DFT results

Calculations on polar orthorhombic (space group No. 29) HfO2 co-substituted with La (6.25% of cation sites) and Ce (3.12% of cation sites) plus compensating O-site vacancies (1.56% of O sites) (stress-free, one quasi-random Hf29La2CeO63 cell, uniform polarization reversal with the polar and spacer layers swapping roles) with r2SCAN meta-GGA (remark: the same calculation in r2SCAN+rVV10 missed its lab check; another path to the same state is lower; real films switch at far lower fields) yield a forward intrinsic coercive field (maximum-slope estimate from the switching path) of 11.7 MV/cm and an intrinsic coercive field for backward switching, from the steepest slope of the energy path of 9.6 MV/cm.
Calculations on polar orthorhombic (Pca21) HfO2 with In on 6.25% of the cation sites and Nb on 6.25% of the cation sites (stress-free, one quasi-random Hf28In2Nb2O64 cell, uniform polarization reversal through the tetragonal structure) with r2SCAN meta-GGA (remark: the same calculation in r2SCAN+rVV10 missed its lab check; the tetragonal structure is distorted; real films switch at far lower fields) yield a forward intrinsic coercive field (maximum-slope estimate from the switching path) of 16.8 MV/cm and an intrinsic coercive field for backward switching, from the steepest slope of the energy path of 17.6 MV/cm.